Simulation summary

| crystal | symmetry | theory | result |
|---|---|---|---|
| AlZnSbTe | #160 | LDA | enthalpy of formation -0.20 eV atom⁻¹ |
| CsNO₃ | #160 | LDA | calculated smallest direct gap 3.079 eV |